First-principles data

Q: What does PBE0-D3(BJ)//ωB97X-D3(BJ) give for the gas-phase dissociation WO2(OH)(OtBu) → WO2(OH) + OtBu (remark: not checked against measurements)?
A: The ΔE_diss(0 K) is 4.75 eV.

Q: What does rev-vdW-DF2//r2SCAN+rVV10 give for SiMe3Cl adsorbed on bare amorphous InGaZnO4 (non-dissociative adsorption, θ = 0.86 nm⁻²) (remark: not checked against measurements; one small patch, and a learned potential made the glass; at best metastable, as a reacted form is lower in r2SCAN+rVV10)?
A: The Ead (negative values indicate attraction to the surface) is -1.01 eV.